crystal  symmetry  method  result
WMoSn  I4/mmm  OFR2  DOS near EF (about ±0.2 eV) 0.324 states/eV per atom
rhombohedral intermetallic Ti2CuAl3  R-3m  TM  DOS near EF (about ±0.2 eV) 0.828 states/eV per atom; spin polarization P close to the Fermi level -12.35 %; largest local magnetic moment (spin contribution) 0.288 μ_B